DFT results

At the DFT (r2SCAN) level, an O atom (bonded to 3 Ga; 2.71 Å from the defect) at interstitial H (charge +1; as a hydroxyl; nearest metals Ga at 2.3 Å, In at 2.5 Å, In at 2.5 Å, Ga at 2.6 Å and Ga at 2.8 Å) in a-InGaZnO (In:Ga:Zn = 1:4:1) (remark: such values missed their lab check; a learned potential made the glass) shows a C_Q(¹⁷O) of 6.19 MHz and an electric field gradient asymmetry parameter of 0.25. At the hybrid DFT (HSE06) level, a Mg_{Hf}-Si_{Hf} pair in ordered Hf0.5Zr0.5O2 (space group Pc) (polar orthorhombic phase, Hf and Zr in alternate (001) planes, charge -1, spin 1/2, about C1 symmetry) (remark: this charge is never the stable one) shows a total spin-up minus spin-down population of the Hf atoms of -0.02 electrons, a total spin-up minus spin-down population of the Mg atoms of 0.00 electrons, a total spin-up minus spin-down population of the O atoms of 1.03 electrons, a total spin-up minus spin-down population of the Si atoms of 0.00 electrons and a total spin-up minus spin-down population of the Zr atoms of -0.01 electrons. At the r²SCAN+rVV10 level, the reaction Ge-S + HBr → Ge-Br + H-S of one molecule with one Ge-S bond in GeS2 glass (at one 2.21 Å bond picked for a low transition state, with the attacked Ge bonded to 4 S, and the leaving S to 2 Ge at an angle of 99° to the bond) (remark: this method missed its lab check on reaction energies; a learned potential made the glass; the attacked bond doesn't fully break) shows a ΔE_rxn (vs. free molecule + empty glass, negative = favourable) of -0.21 eV. According to DFT (r2SCAN), ZnTe (F-43m) with Al replacing 3.12% of the Zn atoms (5.6×10²⁰ cm⁻³) (periodic array of neutral dopants, at the undoped r2SCAN+rVV10 lattice, no spin-orbit coupling) (remark: not checked against measurements; the sampled k-points may miss some valleys) has a Fermi level position above the CBM of 0.573 eV. According to RPBE//r²SCAN+rVV10, the reaction Ca* + 2 HCOOH(g) → Ca vacancy holding 2 H + Ca(HCOO)2(g) at a top Ca atom (originally bonded to 5 O) on bare (100) facet of CaO (1.37 nm² cell) (remark: r2SCAN+rVV10 missed its lab check on which materials etch) has a total reaction energy per atom removed of -0.50 eV. According to LAK on r²SCAN geometries, an In atom (with a share of the trapped electrons; neighbours O at 2.12, 2.14, 2.21 and 2.33 Å; nearest metal In at 2.91 Å; 1.77 Å from the defect) at an O vacancy (charge 0; the missing O was bonded to 2 In and 1 Ga; nearest metals In at 1.3 Å, In at 1.8 Å, Ga at 2.9 Å, Zn at 3.3 Å and Zn at 3.5 Å) in amorphous In-Ga-Zn oxide (In:Ga:Zn = 1:3:2) (remark: such values missed their lab check, which had only other elements; a learned potential made the glass) has an indium-115 quadrupolar coupling C_Q of -186 MHz and an electric field gradient asymmetry parameter of 0.86. According to hybrid DFT (HSE06), a F_{O}-Zr_{Sc} pair in cubic Sc2O3 (space group Ia-3) (in its lowest form at each charge) (remark: the supercell may bias an open shell's anisotropy; not checked against measurements) has a ΔE_form at ε_vol = -1.5% (hydrostatic), q = -1, E_F at VBM of 168 meV, a ΔE_form at ε_vol = +1.5% (hydrostatic), q = -1, E_F at VBM of -168 meV, a formation energy shift for q = -1 at E_F = E_V under -2% in-plane biaxial strain on (001), energetically preferred orientation of 184 meV, a formation energy shift for q = -1 at E_F = E_V under +2% in-plane biaxial strain on (001), energetically preferred orientation of -353 meV, an E_form(ε = -1%) − E_form(ε = 0), uniaxial σ ∥ [110], q = -1, E_F = E_V, lowest-energy orientation of 19 meV and an E_form(ε = +1%) − E_form(ε = 0), uniaxial σ ∥ [110], q = -1, E_F = E_V, lowest-energy orientation of -86 meV. According to optB88-vdW//rev-vdW-DF2, Mo(CH2CHCHCH2)(CH2CHCCH2) adsorbed on O-precovered Mo(110) with 8.0 O atoms per nm² (1.12 nm² cell) (remark: the same calculation in rev-vdW-DF2 missed its lab check on clean surfaces; the layer rearranges into a higher form than its reference, and a lower one may exist; it binds differently on the clean surface) has a weakening of adsorption relative to the clean surface (positive if weaker) of 2.12 eV. According to RPBE//rev-vdW-DF2, the loss of one N atom from adsorbed N2O to the Ir(111) surface, leaving NO* and N*, at a CO precoverage of 7.8 per nm² (1.03 nm² cell) (remark: the barrier may be too high, as the path starts above the reactants' lowest state; the layer rearranges into a higher form than its reference, and a lower one may exist) has a reverse activation energy relative to the separately adsorbed products of 1.36 eV, a transition-state energy relative to the gas-phase reactant of 1.66 eV and a difference in gas-referenced transition-state energy between the covered and clean surfaces (covered − clean) of 1.07 eV. According to rev-vdW-DF2, the reaction Cu(hfac)(cod)* + H* → Cu(cod)* + Hhfac* on Al/Cu-terminated η2-CuAl(001) (axes b < c < a) (Hhfac: hexafluoroacetylacetone (enol), cod: 1,5-cyclooctadiene, hfac: hexafluoroacetylacetonate) (remark: this method puts whole depositions too far uphill; an adsorbed state has a lower form, perhaps behind a barrier) has a Δ_rE for separately adsorbed species of -0.47 eV. According to RPBE ΔSCF on r²SCAN+rVV10 geometries, a C atom (in a molecule with no bond to the surface; bonded to 2 H and 2 C; one of 2 alike) of intact adsorbed trimethyl(pyrrolidino)silane on Ru(0001) slab with H adatoms in threefold fcc sites at full monolayer coverage (coverage 0.99 per nm²) (remark: not checked against measurements) has a core-level C 1s binding-energy shift (relative to C bonded to 2 H and 2 C in gaseous SiMe3(NC4H8), after adding the adsorbate-free surface's work function) of -1.14 eV. According to r²SCAN+rVV10, the etch step *Ni + *Cl → NiCl(g) (the Ni is an adatom, and takes Cl from the terrace) on Ni(111) with 1.2 Cl per nm² on its terrace (0.83 nm² cell) (remark: the open-shell product is less sure) has a ZPE correction to the reaction energy with products fully separated of -0.04 eV. According to rev-vdW-DF2, TaF5* → TaF4* + F* on Al-terminated Al3Ta(110) with 17.2 Al/nm² preadsorbed (1.4 nm² cell) has a length of the breaking Ta-F bond in the transition state of 2.66 angstrom, a TS imaginary mode frequency with a frozen slab (absolute value) of 80 cm⁻¹, a net Bader charge of the adsorbate at the transition state of -3.10 e and a ZPVE correction to the forward barrier height of -0.01 eV. According to DFT (r2SCAN), an In atom (bonded to 5 O; 3.65 Å from the defect) at an O vacancy with one H 3.0 Å away (charge -1; as H on metal; the missing O was bonded to 2 In and 1 Zn; the metals nearest to the vacant site are In at 1.4 Å, In at 2.4 Å, Zn at 2.6 Å, Ga at 3.1 Å and In at 3.7 Å) in low-density amorphous structure of InGaZnO4 at 4.75 grams per cubic centimetre (remark: such values missed their lab check, which had only other elements; a learned potential made the glass; metals trap two of the electrons, and in HSE06 such forms are almost never as stable as charge +1) has an indium-115 quadrupolar coupling C_Q of 342 MHz and an electric field gradient asymmetry parameter of 0.24. According to LDA on r²SCAN+rVV10 geometries, an isolated slab with 6 metal-atom layers built from bulk P21/c HfO2 in the (-111) orientation (with 2 H2O taken up on each face, doped with 1 Si for Hf per 44 Å² cell, dopants in the middle layers) (remark: not checked against measurements) has a silicon doping energy ΔE for film + SiO2 (α-cristobalite) → doped film + HfO2 (monoclinic) of 1.759 eV per Si. According to PBEsol ΔSCF on r²SCAN+rVV10 geometries, an O atom (in CH5OSi; bonded to H and Si; accepting an H bond from O) of the adsorbed product of the step O-SiHMe(OEt)* + H2O → O-SiHMe(OH)* + EtOH (earlier: SiHMe(OEt)2 binds at O-H and loses OEt as EtOH) on OH-terminated amorphous SiO2 (4.1 OH nm⁻²) (coverage 0.69 per nm²) (remark: not checked against measurements; one small patch, and a learned potential made the glass; the surface is metastable, as it has a lower form; the product may have lower forms) has a XPS chemical shift of O 1s vs. O bonded to 2 H in H2O(g) of -1.21 eV.